First-principles data

rev-vdW-DF2 run on As₂Se₄Sn, 2D slab finished: mean nearest-neighbour distance = 2.707 Å, vertical distance between the top and bottom atoms = 10.38 Å, a-axis lattice constant = 3.880 Å, mean distance between the arsenic site and the 6 closest atoms = 2.747 Å
PBE+D3(BJ) run on Mo₂NbReS₈ (space group Imm2), (010) biaxial strain, ε∥ = +1.5%, ε⊥ = 0 finished: mean nearest-neighbour distance = 2.409 Å, shortest S nearest-neighbour distance = 2.395 Å, distance from sulfur to the furthest atom in its first coordination sphere = 2.457 Å
DFT (PBE) run on AgTi (space group Pm-3m), fixed LuAg cell finished: mean nearest-neighbour distance = 3.085 Å, mean distance between the titanium site and the 8 closest atoms = 3.085 Å
DFT (PBEsol) run on SnTe₄Zr, 2D slab, biaxial in-plane strain ε = +1.6% finished: mean nearest-neighbour distance = 2.903 Å, vertical distance between the top and bottom atoms = 3.518 Å, shortest Te nearest-neighbour distance = 2.893 Å, distance from tellurium to the furthest atom in its first coordination sphere = 3.036 Å
DFT (PBEsol) run on HfN₂Ru (space group P3m1) (remark: doubtful: the cells may differ in a second way, such as a distortion that only some of them made, so their differences needn't come from the stated change) finished: mean nearest-neighbour distance = 2.065 Å, mean distance between the ruthenium site and the 6 closest atoms = 2.295 Å
rev-vdW-DF2 run on trigonal Ge₂Sb₂Te₅, [11-20]–[0001] shear strain: +5.4% finished: mean nearest-neighbour distance = 2.968 Å, shortest Sb nearest-neighbour distance = 2.987 Å, distance from antimony to the furthest atom in its first coordination sphere = 3.207 Å
rev-vdW-DF2 run on Mo₃O₈W (space group P-6m2), +2% axial strain along [1-100] at fixed cross-section finished: mean nearest-neighbour distance = 2.043 Å, shortest W nearest-neighbour distance = 2.051 Å, distance from tungsten to the furthest atom in its first coordination sphere = 2.066 Å
rev-vdW-DF2 run on Ge₂SbScTe₅ (space group P3m1), (10-10) biaxial strain, ε∥ = +1%, ε⊥ = 0 finished: mean nearest-neighbour distance = 2.935 Å, shortest Sb nearest-neighbour distance = 2.976 Å, distance from antimony to the furthest atom in its first coordination sphere = 3.275 Å
DFT (PBEsol) run on Al₂AsP (space group R3m), [0001]–[1-100] shear strain: +2.4% finished: mean nearest-neighbour distance = 2.391 Å, shortest P nearest-neighbour distance = 2.371 Å, distance from phosphorus to the furthest atom in its first coordination sphere = 2.403 Å
DFT (PBE) run on N₅Ti₂Zr₃ (space group C2/m), (100) biaxial strain, ε∥ = -4.5%, ε⊥ = 0 finished: mean nearest-neighbour distance = 2.099 Å, shortest Zr nearest-neighbour distance = 2.142 Å, distance from zirconium to the furthest atom in its first coordination sphere = 2.282 Å
DFT (PBE) run on HfSe₂Te₂Ti, 2D slab finished: mean nearest-neighbour distance = 2.670 Å, vertical distance between the top and bottom atoms = 3.358 Å, a-axis lattice constant = 3.762 Å, unit-cell parameter b = 6.518 Å, mean distance between the titanium site and the 6 closest atoms = 2.700 Å
DFT (r2SCAN) run on AlSe, 2D slab, +1.5% uniaxial strain along the shortest lattice vector, other dimensions fixed finished: mean nearest-neighbour distance = 2.462 Å, vertical distance between the top and bottom atoms = 3.152 Å, shortest Se nearest-neighbour distance = 2.462 Å, distance from selenium to the furthest atom in its first coordination sphere = 2.476 Å
DFT (PBEsol) run on Hf₂S₆Zr, 2D slab finished: mean nearest-neighbour distance = 2.533 Å, vertical distance between the top and bottom atoms = 2.903 Å, a-axis lattice constant = 3.609 Å, unit-cell parameter b = 18.75 Å, mean distance between the zirconium site and the 6 closest atoms = 2.547 Å
DFT (PBEsol) run on Ba₂F₆Sr (space group P-3m1), [0001]–[11-20] shear strain: +1.12% finished: mean nearest-neighbour distance = 2.557 Å, shortest F nearest-neighbour distance = 2.464 Å, distance from fluorine to the furthest atom in its first coordination sphere = 3.091 Å
DFT (PBEsol) run on NbO₈Ti₂W (space group P2/m), (010) biaxial strain, ε∥ = +2%, ε⊥ = 0 finished: mean nearest-neighbour distance = 1.996 Å, shortest O nearest-neighbour distance = 1.962 Å, distance from oxygen to the furthest atom in its first coordination sphere = 2.056 Å
DFT (PBE) run on eta-AuSn₄ (space group Ccce), fixed CuSn₄ cell finished: mean nearest-neighbour distance = 2.862 Å, mean distance between the gold site and the 8 closest atoms = 2.875 Å
DFT (r2SCAN) run on Hf₂PtSi₄V (space group Pm), +2% axial strain along [100] at fixed cross-section finished: mean nearest-neighbour distance = 2.507 Å, shortest V nearest-neighbour distance = 2.503 Å, distance from vanadium to the furthest atom in its first coordination sphere = 3.173 Å
DFT (PBE) run on Cl₆K₂Ti (space group Fm-3m), fixed Rb₂TiCl₆ cell finished: mean nearest-neighbour distance = 2.643 Å, mean distance between the potassium site and the 12 closest atoms = 3.622 Å
DFT (PBEsol) run on AuMn₂Zn (space group P4/mmm), [001]–[110] shear strain: +2.25% finished: mean nearest-neighbour distance = 2.624 Å, shortest Zn nearest-neighbour distance = 2.611 Å, distance from zinc to the furthest atom in its first coordination sphere = 3.188 Å
DFT (PBEsol) run on In₂Sb₂SeTe₅ (space group Cm), fixed Bi₂Sb₂SeTe₅ cell finished: mean nearest-neighbour distance = 2.899 Å, mean distance between the indium site and the 6 closest atoms = 3.046 Å
PBE+D3(BJ) run on NiSbTe4 (space group P2/m), +1.6% uniaxial strain along [100], other dimensions held finished: mean nearest-neighbour distance = 2.703 Å, shortest Ni nearest-neighbour distance = 2.632 Å, distance from nickel to the furthest atom in its first coordination sphere = 2.653 Å
DFT (PBEsol) run on HfGeO4 (space group P-421m), on the lattice of HfTiO4 finished: mean nearest-neighbour distance = 1.950 Å, mean distance between the germanium site and the 6 closest atoms = 1.951 Å
DFT (PBE) run on CrHf₂N₄Ti (space group P2/m), (100) biaxial strain, ε∥ = +3%, ε⊥ = 0 finished: mean nearest-neighbour distance = 2.219 Å, shortest Hf nearest-neighbour distance = 2.244 Å, distance from hafnium to the furthest atom in its first coordination sphere = 2.258 Å
DFT (PBEsol) run on Bi₂Ni (space group P31m), fixed PtBi₂ cell finished: mean nearest-neighbour distance = 2.660 Å, mean distance between the nickel site and the 8 closest atoms = 2.771 Å